{"compound": "Sc3AuGa3Si2", "space_group": "P-62m", "method": "WC", "calculated band gap [eV]": 0.00}
{"compound": "FeIr2Rh", "space_group": "I-4m2", "method": "LAK", "calculated band gap [eV]": 0.00}
{"compound": "Ti3AlCN", "space_group": "P-3m1", "method": "HSE06", "calculated band gap [eV]": 0.00}
{"compound": "ordered Mg0.5Hg0.5S", "space_group": "R-3m", "method": "PBEsol", "calculated band gap [eV]": 1.53}